{"compound": "RuCuZn2", "space_group": "R-3m, #166", "method": "RPA@r2SCAN", "energy relative to the P4/mmm phase [meV/atom]": 135.0}
{"compound": "Y2ZnIn", "space_group": "Amm2, #38", "method": "AM05", "remark": "doubtful: it includes the strain energy of another functional's geometry", "energy relative to the P4/mmm phase [meV/atom]": 68.15}
{"compound": "PoCl2", "space_group": "P4/mmm, #123", "system": "relaxed from Pmmm", "method": "RPA@r2SCAN", "energy relative to the P4/mmm phase [meV/atom]": 0.72}
{"compound": "LaYAl2", "space_group": "Amm2, #38", "method": "DFT-HSE06", "remark": "doubtful: it includes the strain energy of another functional's geometry", "energy relative to the P4/mmm phase [meV/atom]": 35.36}
{"compound": "CoNi", "space_group": "Pm-3m", "method": "MEAM (force field)", "energy relative to the P4/mmm phase [meV/atom]": 133.3}
{"compound": "FeAu", "space_group": "Pm-3m, #221", "method": "PET-OMat-S (machine-learned potential)", "remark": "not the ground state", "energy relative to the P4/mmm phase [meV/atom]": 80.79}
{"compound": "Pb2HfNbO6", "space_group": "Fm-3m", "method": "HSE12s+SOC", "remark": "doubtful: it includes the strain energy of another functional's geometry", "energy relative to the P4/mmm phase [meV/atom]": -0.71}
{"compound": "BaSrCo2O6", "space_group": "P4/mmm, #123", "system": "initial symmetry P4/m", "method": "AM05", "remark": "doubtful: it includes the strain energy of another functional's geometry", "energy relative to the P4/mmm phase [meV/atom]": 0.01}
{"compound": "AuSn", "space_group": "R-3m", "method": "DFT (LDA)", "remark": "doubtful: it includes the strain energy of another functional's geometry", "energy relative to the P4/mmm phase [meV/atom]": -114.2}
{"compound": "Pd5Cu3", "space_group": "P63/mcm, #193", "method": "EAM (force field)", "energy relative to the P4/mmm phase [meV/atom]": 122.6}
{"compound": "ErZrCo2", "space_group": "Fm-3m", "method": "PBEsol+U", "remark": "doubtful: it includes the strain energy of another functional's geometry", "energy relative to the P4/mmm phase [meV/atom]": 695.4}
{"compound": "AuCu2Al", "space_group": "F-43m, #216", "method": "PET-OMAD-S (machine-learned potential)", "energy relative to the P4/mmm phase [meV/atom]": 9.34}